Calculated properties

r²SCANh predicts that RbKNb2O6 [Cm] has a theoretical least direct gap of 3.75 eV, a density of 5.10 g/cm³ and an energy above competing phases of 20 meV/atom. HSE predicts that LiYW₂O₈ [C2/c] has a theoretical least direct gap of 6.12 eV and a density of 5.15 g/cm³. Experimentally, LiYW2O8 (wolframite type, P2/c) has a density of 6.73 g/cm³ (single crystal).